DFT results

monoclinic Nb$_{2}$VN$_{3}$ (Cm, No. 8), under uniaxial strain of +3% in the [001] direction | CHGNet 0.3.0 (machine-learned potential) | strain energy E$_{s}$ 3.473 meV atom⁻¹ | uniaxial normal stress (compression negative) 3.484 GPa
orthorhombic WMo (Ama2, No. 40), ε$_{biax}$ = +1.2% in the (010) plane | PBE | mean density of states in a window of roughly ±0.2 eV centred on E$_{F}$ 0.496 states/eV per atom | strain energy E$_{s}$ 6.199 meV atom⁻¹ | average in-plane normal stress (+ tensile, − compressive) 5.112 GPa